r2SCAN+rVV10 run on Ca7Cd4Sb4Te5 in R-3m finished: computed Eg (direct) = 0.96 eV
r2SCAN run on Be3BN3 in P63mc finished: computed Eg (direct) = 6.27 eV
r2SCAN+rVV10 run on RbAl5CSe6 in F-43m finished: computed Eg (direct) = 1.22 eV
r2SCAN run on CdAl3PbAs5 in P1 finished: computed Eg (direct) = 0.41 eV
HSE06 run on NaSi in C2/c finished: computed Eg (direct) = 1.74 eV
r2SCAN run on Mo2OS3 in Cm finished: computed Eg (direct) = 1.87 eV
PBEsol run on Bi2Zr6O15 in P-1 finished: computed Eg (direct) = 2.45 eV
HSE06 run on LiCaMgAl2SbTe4 in P1 finished: computed Eg (direct) = 2.94 eV, computed Eg^SOC = 2.68 eV
HSE06 run on Al3AsTe3 in C2221 finished: computed Eg (direct) = 1.72 eV
HSE06 run on 3R-ZrCl2 in R3m finished: computed Eg (direct) = 2.04 eV
HSE06 run on Ge2TeSe in R-3m finished: computed Eg (direct) = 0.48 eV, computed Eg^SOC = 0.36 eV
r2SCAN run on LiAlSi3O8 in P-1 finished: computed Eg (direct) = 6.16 eV
HSE06 run on Gd2ThSiO4N2 in Cmc21 finished: computed Eg (direct) = 4.28 eV, computed Eg^SOC = 4.23 eV, D_calc = 7.92 g/cm3, energy relative to competing phases = 90 meV per atom
r2SCAN run on MoO2 in P21 finished: computed Eg (direct) = 0.49 eV
HSE06 run on Zn2GaO2(BO3) in Pbam finished: computed Eg (direct) = 4.50 eV, D_calc = 5.61 g/cm3, energy relative to competing phases = 53 meV per atom
HSE06 run on K3SbSe3 in P213 finished: computed Eg (direct) = 3.14 eV, computed Eg^SOC = 3.00 eV